Q: What does r2SCAN+SOC give for InGa3Sb3As (Pmm2) (remark: doubtful: it includes the strain energy of another functional's geometry)?
A: The E_mix (ref. InGa3As4 and InGa3Sb4, both Pmm2) is 27.12 meV atom⁻¹.